First-principles data

Task: estimate the DFT-r2SCAN result for tetragonal Mo1 Tc3 Ti2 (P4/mmm).
Answer: L* (CIELAB colour) 81, a* coordinate in CIELAB color space 4, yellowness (b*) 1 and C* value in CIELAB color space 4

Task: estimate the DFT-r2SCAN result for CaMgPd6 (P4/mmm).
Answer: L* (CIELAB colour) 78, a* coordinate in CIELAB color space 0.00, yellowness (b*) 2 and C* value in CIELAB color space 2

Task: estimate the DFT-r2SCAN result for Sc2HfP (Cmcm).
Answer: L* (CIELAB colour) 76, a* coordinate in CIELAB color space -3, yellowness (b*) 9 and C* value in CIELAB color space 9

Q: What does DFT-r2SCAN give for tetragonal Ba1 Ca1 Ni1 Sr2 (P4/mmm)?
A: The L* (CIELAB colour) is 76, the a* coordinate in CIELAB color space is 1, the yellowness (b*) is -4 and the C* value in CIELAB color space is 4.

Task: estimate the DFT-r2SCAN result for tetragonal Ag1 Au4 Ga3 Y2 (P-4m2).
Answer: L* (CIELAB colour) 80, a* coordinate in CIELAB color space 7, yellowness (b*) 16 and C* value in CIELAB color space 18

Task: estimate the DFT-r2SCAN result for orthorhombic Cu1 Ge1 Pt2 (Cmcm).
Answer: L* (CIELAB colour) 81, a* coordinate in CIELAB color space -1, yellowness (b*) 6 and C* value in CIELAB color space 6

Q: What does DFT-r2SCAN give for monoclinic Al1 P2 Pd8 (C2/m)?
A: The L* (CIELAB colour) is 79, the a* coordinate in CIELAB color space is 0.00, the yellowness (b*) is 3 and the C* value in CIELAB color space is 3.

Q: What does DFT-r2SCAN give for orthorhombic Ti1 Zn1 (Pmma)?
A: The L* (CIELAB colour) is 80, the a* coordinate in CIELAB color space is -2, the yellowness (b*) is 2 and the C* value in CIELAB color space is 3.

Task: estimate the DFT-r2SCAN result for tetragonal In1 N1 Sc2 V1 (P4/mmm).
Answer: L* (CIELAB colour) 77, a* coordinate in CIELAB color space -3, yellowness (b*) 8 and C* value in CIELAB color space 9

Q: What does DFT-r2SCAN give for Sr3Pd7Sb2 (P2/m)?
A: The L* (CIELAB colour) is 75, the a* coordinate in CIELAB color space is 0.00, the yellowness (b*) is 0.00 and the C* value in CIELAB color space is 0.00.

Task: estimate the DFT-r2SCAN result for BaMg9Al3 (C2/m).
Answer: L* (CIELAB colour) 91, a* coordinate in CIELAB color space 0.00, yellowness (b*) 0.00 and C* value in CIELAB color space 0.00

Task: estimate the DFT-r2SCAN result for tetragonal Ag1 La2 Sn1 (P4/mmm).
Answer: L* (CIELAB colour) 75, a* coordinate in CIELAB color space 3, yellowness (b*) 4 and C* value in CIELAB color space 5

Task: estimate the DFT-r2SCAN result for cubic Be5 Pd1 (F-43m).
Answer: L* (CIELAB colour) 77, a* coordinate in CIELAB color space -1, yellowness (b*) 11 and C* value in CIELAB color space 11

Task: estimate the DFT-r2SCAN result for Y2ScRh5Si2 (P4/mbm).
Answer: L* (CIELAB colour) 73, a* coordinate in CIELAB color space 4, yellowness (b*) 10 and C* value in CIELAB color space 11

Task: estimate the DFT-r2SCAN result for hexagonal Al1 La1 Pd1 Pt1 (P-6m2).
Answer: L* (CIELAB colour) 71, a* coordinate in CIELAB color space 9, yellowness (b*) 3 and C* value in CIELAB color space 10

Task: estimate the DFT-r2SCAN result for monoclinic Ag1 In1 Ir1 La2 (P21/m).
Answer: L* (CIELAB colour) 76, a* coordinate in CIELAB color space -1, yellowness (b*) 3 and C* value in CIELAB color space 3

Q: What does DFT-r2SCAN give for tetragonal Ca1 P1 Ru1 (P4/nmm)?
A: The L* (CIELAB colour) is 72, the a* coordinate in CIELAB color space is -1, the yellowness (b*) is 6 and the C* value in CIELAB color space is 6.

Q: What does DFT-r2SCAN give for ZrCoSi3 (Cmmm)?
A: The L* (CIELAB colour) is 75, the a* coordinate in CIELAB color space is 0.00, the yellowness (b*) is 2 and the C* value in CIELAB color space is 2.

Q: What does DFT-r2SCAN give for LuMgAu2 (Fm-3m)?
A: The L* (CIELAB colour) is 90, the a* coordinate in CIELAB color space is -1, the yellowness (b*) is 22 and the C* value in CIELAB color space is 22.

Task: estimate the DFT-r2SCAN result for SrCa3GeSi3 (Pmm2).
Answer: L* (CIELAB colour) 69, a* coordinate in CIELAB color space -3, yellowness (b*) -3 and C* value in CIELAB color space 4

Task: estimate the DFT-r2SCAN result for cubic Mg1 Rh1 Zn1 Zr1 (F-43m).
Answer: L* (CIELAB colour) 75, a* coordinate in CIELAB color space -3, yellowness (b*) -6 and C* value in CIELAB color space 7

Task: estimate the DFT-r2SCAN result for tetragonal Ag1 Al2 Y3 (P4/mmm).
Answer: L* (CIELAB colour) 81, a* coordinate in CIELAB color space -3, yellowness (b*) 3 and C* value in CIELAB color space 4

Q: What does DFT-r2SCAN give for hexagonal Ga3 Ir1 La3 Si2 (P-62m)?
A: The L* (CIELAB colour) is 78, the a* coordinate in CIELAB color space is -2, the yellowness (b*) is 0.00 and the C* value in CIELAB color space is 2.

Task: estimate the DFT-r2SCAN result for monoclinic Co1 Ge2 Ti2 (C2/m).
Answer: L* (CIELAB colour) 77, a* coordinate in CIELAB color space 0.00, yellowness (b*) 3 and C* value in CIELAB color space 3